Computed values

HSE06 predicts that I on the Te site (site 3 of 6) in CdZn3STe3 (Pm) (on 1 of 12 sublattice sites) (remark: doubtful: it includes the strain energy of another functional's geometry) has a ΔE_sub of 1.4 eV.
rVV10 gives Au on the Hg site (site 2 of 2) in BeHg3Te4 (Amm2) (on 1 of 12 sublattice sites) (remark: doubtful: it includes the strain energy of another functional's geometry) a ΔE_sub of 0.3 eV.
PBEsol predicts that Pb on the Al site (site 2 of 3) in In3Al3P5Sb (P3m1) (on 1 of 12 sublattice sites) has a ΔE_sub of 1.5 eV.
SG4 gives Hg on the Cd site in YbCdGe (P31m) (on 1 of 9 sublattice sites) (remark: doubtful: it includes the strain energy of another functional's geometry) a ΔE_sub of -0.1 eV.